{"formula": "free pair of neutral carbon and rhodium atoms", "case": "lowest-lying state found, central collision (b = 0), energy in the centre-of-mass frame", "xc": "scalar-relativistic PBE0", "remark": "not checked against measurements", "closest-approach distance at 1 eV [angstrom]": 1.224, "closest-approach distance at 3 eV [angstrom]": 1.189, "closest-approach distance at 10 eV [angstrom]": 1.104, "closest-approach distance at 30 eV [angstrom]": 0.973, "closest-approach distance at 100 eV [angstrom]": 0.791, "closest-approach distance at 300 eV [angstrom]": 0.609}
{"formula": "free pair of neutral nickel and lanthanum atoms", "case": "lowest-lying state found, central collision (b = 0), energy in the centre-of-mass frame", "xc": "scalar-relativistic PBE0", "remark": "not checked against measurements", "closest-approach distance at 1000 eV [angstrom]": 0.634, "closest-approach distance at 3000 eV [angstrom]": 0.4552}
{"formula": "free pair of neutral bromine and yttrium atoms", "case": "lowest-lying state found, central collision (b = 0), energy in the centre-of-mass frame", "xc": "scalar-relativistic MP2", "remark": "not checked against measurements", "closest-approach distance at 3000 eV [angstrom]": 0.4459}
{"formula": "free pair of neutral lithium and germanium atoms", "case": "lowest-lying state found, central collision (b = 0), energy in the centre-of-mass frame", "xc": "scalar-relativistic CCSD(T)", "remark": "not checked against measurements", "closest-approach distance at 1 eV [angstrom]": 1.652, "closest-approach distance at 3 eV [angstrom]": 1.506, "closest-approach distance at 10 eV [angstrom]": 1.201, "closest-approach distance at 30 eV [angstrom]": 0.910, "closest-approach distance at 100 eV [angstrom]": 0.654, "closest-approach distance at 300 eV [angstrom]": 0.4502}
{"formula": "free pair of neutral vanadium and bromine atoms", "case": "lowest-lying state found, central collision (b = 0), energy in the centre-of-mass frame", "xc": "scalar-relativistic Hartree-Fock", "remark": "not checked against measurements", "closest-approach distance at 1 eV [angstrom]": 1.866, "closest-approach distance at 3 eV [angstrom]": 1.786, "closest-approach distance at 10 eV [angstrom]": 1.597, "closest-approach distance at 30 eV [angstrom]": 1.348, "closest-approach distance at 100 eV [angstrom]": 1.046, "closest-approach distance at 300 eV [angstrom]": 0.801}
{"formula": "free pair of neutral copper and zirconium atoms", "case": "lowest-lying state found, central collision (b = 0), energy in the centre-of-mass frame", "xc": "scalar-relativistic Hartree-Fock", "remark": "not checked against measurements", "closest-approach distance at 3000 eV [angstrom]": 0.4232}
{"formula": "free pair of neutral boron and lanthanum atoms", "case": "lowest-lying state found, central collision (b = 0), energy in the centre-of-mass frame", "xc": "scalar-relativistic PBE0", "remark": "not checked against measurements", "closest-approach distance at 1 eV [angstrom]": 1.587, "closest-approach distance at 3 eV [angstrom]": 1.502, "closest-approach distance at 10 eV [angstrom]": 1.329, "closest-approach distance at 30 eV [angstrom]": 1.124, "closest-approach distance at 100 eV [angstrom]": 0.865, "closest-approach distance at 300 eV [angstrom]": 0.627}
{"formula": "free pair of neutral oxygen and cadmium atoms", "case": "lowest-lying state found, central collision (b = 0), energy in the centre-of-mass frame", "xc": "scalar-relativistic MP2", "remark": "not checked against measurements", "closest-approach distance at 1000 eV [angstrom]": 0.4596, "closest-approach distance at 3000 eV [angstrom]": 0.2973}